{"formula": "orthorhombic InAl2NP2", "sg": "No. 44", "case": "cadmium replacing indium, 1-in-5 replacement", "xc": "HSE06", "remark": "doubtful", "total magnetization of the cell [μ_B]": 0.500, "maximum spin magnetic moment on a single atom [μ_B]": 0.062}
{"formula": "monoclinic CaPb3Ag4Bi4", "sg": "No. 8", "xc": "r²SCAN", "remark": "doubtful: it includes the strain energy of another functional's geometry", "alloy formation enthalpy from the P63mc parent compounds CaAgBi and PbAgBi [meV/atom]": 16.14}
{"formula": "tetragonal Ta2VFe", "sg": "No. 123", "case": "(1 1 0) surface plane, 8.7 Å thick", "xc": "GGA-PBEsol", "density of states within about 0.2 eV of the Fermi energy [states/eV per atom]": 1.094, "spin polarisation near the Fermi level [%]": 11.60, "maximum spin magnetic moment on a single atom [μ_B]": 0.577}
{"formula": "Sc8CoAu5Cu2", "sg": "I4/mmm", "xc": "PET-OMat-S (machine-learned potential)", "bulk modulus [GPa]": 97}
{"formula": "orthorhombic ScVO4", "sg": "No. 63", "case": "hafnium replacing vanadium, 1-in-6 replacement", "xc": "r²SCAN", "total magnetization of the cell [μ_B]": 1, "maximum spin magnetic moment on a single atom [μ_B]": 0.320}
{"formula": "Ca3Hg2As2P2", "sg": "Cm", "xc": "r2SCAN+SOC", "remark": "doubtful: it includes the strain energy of another functional's geometry", "alloy formation enthalpy from the C2/m parent compounds Ca3Hg2As4 and Ca3Hg2P4 [meV/atom]": 8.021}
{"formula": "rhombohedral SrMgSc2Au4", "sg": "No. 166", "case": "hafnium replacing scandium, 1-in-8 replacement", "xc": "r2SCAN+SOC", "density of states within about 0.4 eV of the Fermi energy [states/eV per atom]": 0.536}
{"formula": "TaW2MoS8", "sg": "Cm", "xc": "r2SCAN+D3(BJ)", "density of states within about 0.4 eV of the Fermi energy [states/eV per atom]": 0.232}
{"formula": "orthorhombic SrAg4Ge2", "sg": "No. 65", "case": "(1 0 0) surface plane, 11.0 Å thick", "xc": "HSE06", "calculated E_gap [eV]": 0.00}
{"formula": "Zn3Cd3S2SeTe3", "sg": "Cm", "xc": "OFR2", "atomic volume [Å³ per atom]": 26.7}
{"formula": "orthorhombic V5Ir", "sg": "No. 65", "case": "(1 0 0) surface plane, 8.5 Å thick", "xc": "r²SCAN", "specific surface energy [J/m2]": 2.93}
{"formula": "Be2Nb3", "sg": "P4/mbm", "case": "Mo substituting for Nb (12-fold site), 1 in 18", "xc": "GGA-PBEsol", "substitution energy [eV]": -0.28}
{"formula": "tetragonal LaCu2", "sg": "No. 141", "case": "(1 1 0) surface plane, 12.7 Å thick", "xc": "SG4", "density of states within about 0.2 eV of the Fermi energy [states/eV per atom]": 0.712}
{"formula": "monoclinic TiSe2S", "sg": "No. 11", "xc": "r²SCAN", "remark": "doubtful: the gap is so narrow that the bands may be crossed or inverted", "calculated E_gap [eV]": 0.14}
{"formula": "SrZnB2O5", "sg": "C2", "case": "neutral B interstitial, 27-atom cell, from the pure elements", "xc": "GGA-PBEsol", "defect formation enthalpy ΔHf [eV]": 3.00}
{"formula": "cubic ScFeIrRh", "sg": "No. 216", "case": "(1 1 0) surface plane, 4.4 Å thick", "xc": "BEEF-vdW", "magnetic moment [Bohr magnetons per atom]": 0.87}